{"formula": "Al2InGa9N12", "sg": "Cm", "xc": "PBEsol", "mean distance from In to its 4 nearest neighbours [Å]": 2.124, "mean distance from Al to its 4 nearest neighbours [Å]": 1.891}
{"formula": "In2Ga2PSb3", "sg": "Amm2", "xc": "PBEsol", "mean distance from In to its 4 nearest neighbours [Å]": 2.738}
{"formula": "Al2InGaTeSe3", "sg": "Cm", "xc": "PBE+D3(BJ)", "mean distance from In to its 4 nearest neighbours [Å]": 2.671, "mean distance from Al to its 4 nearest neighbours [Å]": 2.502}
{"formula": "Hg2Al3InSe8", "sg": "C2", "xc": "PBEsol", "mean distance from In to its 4 nearest neighbours [Å]": 2.600, "mean distance from Al to its 4 nearest neighbours [Å]": 2.413}